First-principles data

formula & space group & case & method & remark & result \\
\hline
Hf$_2$TaMoNb$_2$ & Imma, #74 & - & r2SCAN & - & average bond length from Mo to its 13 closest atoms 3.026 Å \\
RbAgS$_3$ & C2/c, #15 & - & rMS-RPBEl & doubtful: it includes the strain energy of another functional's geometry & enthalpy of formation -0.37 eV/atom \\
cubic TiAl$_3$ & - & - & rMS-RPBEl & - & mean density of states in a window of roughly ±0.4 eV centred on E$_F$ 0.529 states/eV per atom \\
rock-salt CrN & - & Si$_{Cr}$, sublattice concentration 1/16 & r2SCAN & not the ground state; doubtful & total spin moment m$_s$ of the cell 44.42 Bohr magnetons \\
W$_2$Ir$_9$Pd & P4/mmm, #123 & Cu$_{Pd}$, sublattice concentration 1/4 & PET-OMat-S (machine-learned potential) & - & ΔE$_{sub}$ 0.00 eV \\
Ti$_4$Pt$_4$GeSi$_3$ & R3m, #160 & V$_{Ti}$[0] (site 4 of 4), 36-atom cell, chemical potentials of the pure elements & r2SCAN & - & defect formation enthalpy ΔH$_f$ 4.76 eV \\
VAu$_3$ & P6$_3$/mmc, #194 & (0001) slab, 4.6 Å thick film & PBEsol+SOC & not the ground state & computed E$_g$ 0.00 eV \\
AuAg3 & Cmcm & (001) surface, 9.4 Å film & PBEsol & - & E$_{surf}$ 0.97 J/m² \\
Ni$_2$AuIn$_2$ & P4/mbm, #127 & Zn$_{In}$, sublattice concentration 1/12 & r2SCAN & - & mean density of states in a window of roughly ±0.4 eV centred on E$_F$ 0.510 states/eV per atom \\
Y$_6$SbP$_2$Se$_3$ & P$\bar{1}$, #2 & As$_{P}$, sublattice concentration 1/6 & mBEEF & doubtful: it includes the strain energy of another functional's geometry & ΔE$_{sub}$ 0.29 eV \\
LuBiO$_3$ & R3c, #161 & (11$\bar{2}$0) slab, 8.8 Å thick film & r²SCAN+D4 & - & ionization energy 5.85 eV \\
GeSi$_3$ & P3m1, #156 & V$_{Ge}$[0] (site 2 of 2), 32-atom host supercell & PBEsol & - & mean outward NN displacement Δr around the defect -0.196 Å; maximum atomic displacement in the host lattice 0.275 Å \\
Pd$_2$NiAu$_3$Sn$_6$ & C2/m, #12 & - & OFR2 & doubtful: it includes the strain energy of another functional's geometry & enthalpy of formation -0.31 eV/atom \\
Sc$_2$AlSi$_2$ & C2/m, #12 & - & r²SCAN+rVV10+SOC & - & mean density of states in a window of roughly ±0.4 eV centred on E$_F$ 0.437 states/eV per atom \\
Mn$_4$Ir$_7$Ge$_6$ & Im$\bar{3}$m, #229 & Ag$_{Ir}$ (6-fold site), sublattice concentration 1/14 & PBEsol & not the ground state & ΔE$_{sub}$ 2.14 eV \\
In$_6$NPAs$_4$ & C2, #5 & P$_{As}$[0] (site 2 of 4), 36-atom cell, chemical potentials of the pure elements & r²SCAN+D4 & - & defect formation enthalpy ΔH$_f$ 0.04 eV \\